Simulation summary

r2SCAN gives the anti-phase boundary on the (110) plane in cubic GaAs (F-43m) (faults at 30 Å intervals, with lateral offset from the ideal structure, compressive in-plane strain of 2% along both axes) (remark: not checked against measurements) a calculated reference band gap, defect-free bulk of 1.064 eV. TASK on r2SCAN geometries predicts that the hexagonal stacking inclusion, four layers thick, on (111) in cubic ZnSe (F-43m) (two interfaces together, periodic repeat of 52 Å) (remark: not checked against measurements) has a calculated reference band gap, defect-free bulk of 2.937 eV. r2SCAN predicts that the deformation-type intrinsic stacking fault (I2) on (0001) in hexagonal SiC (P6<sub>3</sub>mc) (periodic images 50 Å apart) (remark: not checked against measurements) has a calculated reference band gap, defect-free bulk of 2.659 eV. HSE06 on r2SCAN geometries predicts that the ISF lying in the (111) plane of cubic CdTe (F-43m) (2% in-plane biaxial compression, periodic images 42 Å apart) (remark: not checked against measurements) has a calculated reference band gap, defect-free bulk of 1.505 eV. HSE06 on r2SCAN geometries predicts that the ISF lying in the (111) plane of cubic BN (F-43m) (2% in-plane biaxial tension (strain), periodic images 48 Å apart) (remark: not checked against measurements) has a calculated reference band gap, defect-free bulk of 5.694 eV. HSE06 on r2SCAN geometries gives the (111) CTB in cubic GaSb (F-43m) (rotation twin, 2% biaxial tensile strain in the plane, repeat distance 35 Å) (remark: not checked against measurements) a calculated reference band gap, defect-free bulk of 0.399 eV. HSE06 on r2SCAN geometries gives the (111) CTB in cubic ZnS (F-43m) (rotation twin, 2% biaxial tensile strain in the plane, repeat distance 34 Å) (remark: not checked against measurements) a calculated reference band gap, defect-free bulk of 3.122 eV. HSE06 on r2SCAN geometries gives the I3 (T2) stacking fault on (0001) in Ge (P63/mmc) (repeated every 53 Å) a calculated reference band gap, defect-free bulk of 0.397 eV.